DFT results

HBr on GaN(0001) with 75% of top Ga sites capped by OH and 25% by H2O, coverage 0.95 per nm², reacted: split into Br (unbound) and H (on O), 1 Br-H bond opened | ωB97M-V//r²SCAN+rVV10 (remark: not checked against measurements; the slab has an unscreened polarization field; the surface is metastable, as it has a lower form; other products may be lower) | energy of reactive adsorption from the gas phase, negative for exothermic adsorption: -0.89 eV
SiCl4 adsorbed on hydroxylated α-Al2O3(1-102), with 4.1 terminal OH and 4.1 bridging OH per nm², coverage 0.82 per nm², reacted: split into SiCl3 (on O) and Cl (on Al), 1 Si-Cl bond opened | r²SCAN+rVV10 (remark: not checked against measurements; other products may be lower) | energy of reactive adsorption from the gas phase, negative for exothermic adsorption: -1.88 eV
atomic O adsorbed on β-Si3N4(0001) with 6.0 Si-H and 6.0 NH per nm², coverage 0.67 per nm², reacted: OH (with H from the surface, on Si) | ωB97M-V//r²SCAN+rVV10 (remark: not checked against measurements; other products may be lower) | energy of reactive adsorption from the gas phase, negative for exothermic adsorption: -6.49 eV
SiH2 adsorption on Si(100)-2×1 with a single H on each atom of every dimer, coverage 0.85 per nm², reacted: its Si on 2 Si, inserted into a surface bond, and in the surface 1 Si-Si bond opened | HSE06-D3//r²SCAN+rVV10 (remark: not checked against measurements; other products may be lower) | energy of reactive adsorption from the gas phase, negative for exothermic adsorption: -3.29 eV
SF4/c-TaN(100), clean surface, distorted, coverage 0.65 per nm², reacted: split into S (on Ta) and 4 × F (on Ta), 4 S-F bonds opened | rev-vdW-DF2 (remark: the same calculation in r2SCAN+rVV10 missed its lab check; the thin slab distorts; the surface is metastable, as it has a lower form) | energy of reactive adsorption from the gas phase, negative for exothermic adsorption: -12.38 eV
SiH3(NiPr2) adsorbed on Mo(110)-(2×1)-O with 0.5 ML O in threefold hollows, coverage 0.89 per nm², reacted: split into SiC6H16N (on O) and H (on Mo), 1 Si-H bond opened | vdW-DF2 (remark: not checked against measurements; other products may be lower) | energy of reactive adsorption from the gas phase, negative for exothermic adsorption: -1.53 eV
PH3 adsorbate on the Ti-terminated face of bare TiN(111), coverage 1.08 per nm², reacted: split into PH (on Ti) and 2 × H (on Ti), 2 P-H bonds opened | r²SCAN+rVV10 (remark: this method missed its lab check; the slab's magnetism is unchecked; the slab's magnetism is probably much exaggerated; other products may be lower) | energy of reactive adsorption from the gas phase, negative for exothermic adsorption: -5.24 eV
atomic N adsorbed on chlorinated rutile TiO2(110), with 2.6 terminal Cl and 2.6 bridging Cl per nm², coverage 0.87 per nm², reacted: NCl (with Cl from the surface, on Ti) | HSE06-D3//r²SCAN+rVV10 (remark: not checked against measurements; depends on the slab's thickness; other products may be lower) | energy of reactive adsorption from the gas phase, negative for exothermic adsorption: -1.83 eV
ZnEt2 adsorbed on fluorinated bixbyite In2O3(111), with 3.4 bridging F per nm², coverage 0.56 per nm², reacted: split into ZnC2H5 (on F and O) and C2H5 (on O), 1 Zn-C bond opened | rev-vdW-DF2//r²SCAN+rVV10 (remark: not checked against measurements; electrons probably enter the slab's conduction band, so it's sensitive to the cell and method; other products may be lower) | energy of reactive adsorption from the gas phase, negative for exothermic adsorption: -1.76 eV
N,N'-dimethylacetamidine adsorbed on α-cristobalite SiO2(101) with 4.9 single silanols per nm², coverage 0.61 per nm², reacted: C4H11N2 (with H from the surface, unbound) | r²SCAN+rVV10 (remark: this method missed its lab check; other products may be lower) | energy of reactive adsorption from the gas phase, negative for exothermic adsorption: -1.35 eV
C2H2 on the Ru(0001) surface covered by one monolayer of H occupying fcc threefold hollows, coverage 0.99 per nm², reacted: C2H3 (with H from the surface, on Ru) | vdW-DF2 (remark: not checked against measurements; other products may be lower) | energy of reactive adsorption from the gas phase, negative for exothermic adsorption: -1.12 eV
CF2 on OH/H-terminated Ge(100)-(2×1), one of each per dimer, with the OH groups all on one side of the dimer row, coverage 0.78 per nm², reacted: CHOF2 (with OH from the surface, on Ge) | RPBE-D3//r²SCAN+rVV10 (remark: not checked against measurements; other products may be lower) | energy of reactive adsorption from the gas phase, negative for exothermic adsorption: -2.27 eV
MeOH adsorbed on bare monoclinic HfO2(001), coverage 0.95 per nm², reacted: split into CH3O (on Hf) and H (on O), 1 O-H bond opened | HSE06-D3//r²SCAN+rVV10 (remark: the surface is metastable, as it has a lower form; other products may be lower) | energy of reactive adsorption from the gas phase, negative for exothermic adsorption: -2.85 eV
ClF3 adsorbed on hydroxylated hexagonal La2O3(0001), with 10.0 OH per nm², coverage 0.83 per nm², reacted: split into F2Cl (on La) and F (on La), 1 Cl-F bond opened | rev-vdW-DF2//r²SCAN+rVV10 (remark: not checked against measurements; one of several forms of this termination; the surface is metastable, as it has a lower form; other products may be lower) | energy of reactive adsorption from the gas phase, negative for exothermic adsorption: -4.59 eV
HF adsorbed on a bare RuO2(110) slab, coverage 0.85 per nm², reacted: split into F (on Ru) and H (on O), 1 F-H bond opened | RPBE (remark: the same calculation in r2SCAN+rVV10 missed its lab check; the slab's magnetism is unchecked) | energy of reactive adsorption from the gas phase, negative for exothermic adsorption: -1.15 eV
SiH3(NiPr2) adsorbed on a bare AlN(10-10) slab, coverage 1.08 per nm², reacted: split into SiC6H16N (on Al and N) and H (on Al), 1 Si-H bond opened | r²SCAN+rVV10 (remark: not checked against measurements; other products may be lower) | energy of reactive adsorption from the gas phase, negative for exothermic adsorption: -3.68 eV
GeCl4/Ir(111), clean surface, coverage 0.98 per nm², reacted: split into GeCl3 (on Ir) and Cl (on Ir), 1 Ge-Cl bond opened | vdW-DF2 (remark: the same calculation in r2SCAN+rVV10 missed its lab check; other products may be lower) | energy of reactive adsorption from the gas phase, negative for exothermic adsorption: -1.78 eV
ZnEt2 adsorbed on fluorinated β-Ga2O3(010), with 2.9 terminal F and 8.7 bridging F per nm², coverage 0.73 per nm², reacted: split into ZnC2H5 (on F) and C2H5 (on Ga), 1 Zn-C bond opened | r²SCAN+rVV10 (remark: not checked against measurements; the surface is metastable, as it has a lower form; other products may be lower) | energy of reactive adsorption from the gas phase, negative for exothermic adsorption: -2.75 eV
AsH3/Co(0001), clean surface, coverage 1.19 per nm², reacted: split into As (on Co) and 3 × H (on Co), 3 As-H bonds opened | RPBE (remark: the same calculation in r2SCAN+rVV10 missed its lab check; other products may be lower) | energy of reactive adsorption from the gas phase, negative for exothermic adsorption: -2.42 eV
RuO4/Rh(111), clean surface, coverage 1.01 per nm², reacted: split into RuO3 (on Rh) and O (on Rh), 1 Ru-O bond opened | r²SCAN+rVV10 (remark: this method missed its lab check; other products may be lower) | energy of reactive adsorption from the gas phase, negative for exothermic adsorption: -4.09 eV
HCl adsorbed on hydroxylated MgO(111), with 13.1 bridging OH per nm², coverage 1.09 per nm², reacted: split into Cl (unbound) and H (on O), 1 Cl-H bond opened | r²SCAN+rVV10 (remark: not checked against measurements; other products may be lower) | energy of reactive adsorption from the gas phase, negative for exothermic adsorption: -1.10 eV
HCOOH adsorbed on a bare amorphous InGaZnO4 slab, coverage 0.86 per nm², reacted: split into CHO2 (on In and Zn) and H (on O), 1 O-H bond opened | r²SCAN+rVV10 (remark: not checked against measurements; one small patch, and a learned potential made the glass; other products may be lower) | energy of reactive adsorption from the gas phase, negative for exothermic adsorption: -2.38 eV
fluorinated wz-ZnO(10-10) (11.9 F/nm²) with adsorbed NF3, coverage 0.75 per nm², reacted: split into NO (with O from the surface, unbound) and 3 × F (on Zn), 3 F-N bonds opened | RPBE-D3//r²SCAN+rVV10 (remark: not checked against measurements; the surface is metastable, as it has a lower form; other products may be lower) | energy of reactive adsorption from the gas phase, negative for exothermic adsorption: -3.56 eV
benzotriazole adsorbed on hydroxylated monoclinic ZrO2(-111), with 4.5 bridging OH per nm², coverage 0.75 per nm², reacted: split into C6H4N3 (on Zr) and H (on O), 1 N-H bond opened | r²SCAN+rVV10 (remark: not checked against measurements; other products may be lower) | energy of reactive adsorption from the gas phase, negative for exothermic adsorption: -2.10 eV